Calculated properties

the SiH$_4$* → SiH$_3$* + H* step on Si-terminated t-MoSi$_2$(112) at a PF$_3$ precoverage of 4.0 nm⁻² (1.24 nm² surface supercell) was studied in rev-vdW-DF2 (remark: the layer has a lower arrangement that the search missed; the surface itself rearranges; counts from the reactant's rearranged layer; the top may be too high, as its layer is in a higher form than the reactant's; the search may have missed a lower arrangement of the layer), where its breaking Si-H bond distance at the TS equals 1.72 angstrom, its imaginary frequency of the transition state (magnitude, rigid slab) equals 306 cm⁻¹, its Q$_{ads}$^TS (Bader, net) equals -0.13 e and its ZPE correction to E$_a$,fwd equals -0.04 eV.
Within rev-vdW-DF2, Si$_2$H$_6$(ads) → SiH$_3$SiH$_2$(ads) + H(ads) on NbSi$_2$(10$\bar{1}$2) (Si termination, F precoverage 16.3 nm⁻²) (1.53 nm² surface supercell) (remark: the layer has a lower arrangement that the search missed; the surface itself rearranges; the layer rearranges into a higher form than its reference, and a lower one may exist; may include a further rebuilding of the surface) is found to have a breaking Si-H bond distance at the TS of 1.79 angstrom, an imaginary frequency of the transition state (magnitude, rigid slab) of 482 cm⁻¹, a Q$_{ads}$^TS (Bader, net) of 0.02 e and a ZPE correction to E$_a$,fwd of -0.07 eV.